Simulation summary

thermal ALD of Rh on Rh(111) from RhH(CO)4, then NH3, then H2 (doses: 10 Pa for 2 s then 100 Pa for 10 s then 100 Pa for 10 s, with 5 s purges) was studied in a mean-field microkinetic model on r2SCAN+rVV10//rev-vdW-DF2 (worse than guessing on published processes) (remark: this model missed its lab check; the model has no sink for the precursor's carbon, so any that stays limits growth; the slab's lower magnetic state isn't used; self-limited growth), where its net Rh deposition per ALD cycle at 100 °C equals 3.1 atoms/nm².